Ba2SrPuO6 (space group P2_1/c, no. 14) by r2SCAN+U => sizes of spin moments (with spin-orbit coupling, Pu) 1.94 μB